Calculations on monoclinic Bi3 In1 Mo2 O12 in C2/c with r²SCAN yield a number of electrons in occupied 5p states per In atom of 0.7, an occupied In 5p band center relative to the valence band maximum of -3.15 eV, a number of electrons in occupied 4d states per Mo atom of 3.4, an occupied Mo 4d band center relative to the valence band maximum of -4.26 eV, a number of electrons in occupied 2p states per O atom of 4.8 and an occupied O 2p band center relative to the valence band maximum of -2.52 eV.

Calculations on tetragonal La2 Mg1 Ni3 Sn4 in P-4m2 with r²SCAN yield a number of electrons in occupied 5s states per Sn atom of 1.4, an EF-referenced center of mass of the occupied Sn 5s partial DOS of -7.64 eV, a number of electrons in occupied 5p states per Sn atom of 3.0 and an EF-referenced center of mass of the occupied Sn 5p partial DOS of -2.67 eV.

With r²SCAN, we obtain for YScPt4Ga2 in P-6m2 a number of electrons in occupied 4s states per Ga atom of 1.2, an EF-referenced center of mass of the occupied Ga 4s partial DOS of -7.10 eV, a number of electrons in occupied 4p states per Ga atom of 2.3 and an EF-referenced center of mass of the occupied Ga 4p partial DOS of -3.76 eV.

Calculations on Ba2AlRuO6 in R-3m with r²SCAN yield a number of electrons in occupied 5p states per Ba atom of 5.9, an occupied Ba 5p band center relative to the valence band maximum of -10.83 eV, a number of electrons in occupied 3p states per Al atom of 0.6, an occupied Al 3p band center relative to the valence band maximum of -4.37 eV, a number of electrons in occupied 4d states per Ru atom of 5.7 and an occupied Ru 4d band center relative to the valence band maximum of -4.05 eV.

Calculations on orthorhombic Ga1 Zn3 Zr3 in Imm2 with r²SCAN yield a number of electrons in occupied 4d states per Zr atom of 3.3, an EF-referenced center of mass of the occupied Zr 4d partial DOS of -1.50 eV, a number of electrons in occupied 3d states per Zn atom of 9.9, an EF-referenced center of mass of the occupied Zn 3d partial DOS of -7.22 eV, a number of electrons in occupied 4s states per Ga atom of 1.3 and an EF-referenced center of mass of the occupied Ga 4s partial DOS of -6.86 eV.

Calculations on tetragonal BeSO4·4H2O in I-4c2 with r²SCAN+rVV10 yield a number of electrons in occupied 1s states per H atom of 0.4, an occupied H 1s band center relative to the valence band maximum of -7.15 eV, a number of electrons in occupied 3p states per S atom of 1.2, an occupied S 3p band center relative to the valence band maximum of -5.65 eV, a number of electrons in occupied 2p states per O atom of 5.0 and an occupied O 2p band center relative to the valence band maximum of -3.36 eV.

Calculations on Y2HfO5 in Cmcm with r²SCAN yield a number of electrons in occupied 4d states per Y atom of 1.2, an occupied Y 4d band center relative to the valence band maximum of -2.12 eV, a number of electrons in occupied 5d states per Hf atom of 1.7, an occupied Hf 5d band center relative to the valence band maximum of -2.59 eV, a number of electrons in occupied 2p states per O atom of 4.9 and an occupied O 2p band center relative to the valence band maximum of -1.62 eV.

With r²SCAN+rVV10, we obtain for tetragonal La4 Te5 Y1 in I4/mmm a number of electrons in occupied 5d states per La atom of 2.2, a number of electrons in occupied 4f states per La atom of 0.2, an EF-referenced center of mass of the occupied La 4f partial DOS of -1.94 eV, a number of electrons in occupied 4d states per Y atom of 2.1, a number of electrons in occupied 5s states per Te atom of 1.6 and an EF-referenced center of mass of the occupied Te 5s partial DOS of -12.37 eV.

With r²SCAN+U, we obtain for triclinic In6 Mg1 O12 W1 in P-1 a number of electrons in occupied 2p states per O atom of 5.0 and an occupied O 2p band center relative to the valence band maximum of -3.71 eV.

With r²SCAN+rVV10, we obtain for C9H6N2O in P-1 a number of electrons in occupied 2p states per C atom of 2.7, an occupied C 2p band center relative to the valence band maximum of -4.88 eV, a number of electrons in occupied 1s states per H atom of 0.7, an occupied H 1s band center relative to the valence band maximum of -5.59 eV, a number of electrons in occupied 2p states per O atom of 4.3 and an occupied O 2p band center relative to the valence band maximum of -4.91 eV.

With r²SCAN, we obtain for Ti6Mn5Co in Immm a number of electrons in occupied 3d states per Ti atom of 3.0, an EF-referenced center of mass of the occupied Ti 3d partial DOS of -1.86 eV, a number of electrons in occupied 3d states per Mn atom of 5.9, an EF-referenced center of mass of the occupied Mn 3d partial DOS of -1.81 eV, a number of electrons in occupied 3d states per Co atom of 7.9 and an EF-referenced center of mass of the occupied Co 3d partial DOS of -2.29 eV.

Calculations on triclinic C11H14AuCl4NOS in P-1 with r²SCAN+rVV10 yield a number of electrons in occupied 2p states per N atom of 3.5, an occupied N 2p band center relative to the valence band maximum of -6.63 eV, a number of electrons in occupied 1s states per H atom of 0.7, an occupied H 1s band center relative to the valence band maximum of -5.12 eV, a number of electrons in occupied 5d states per Au atom of 9.0 and an occupied Au 5d band center relative to the valence band maximum of -3.81 eV.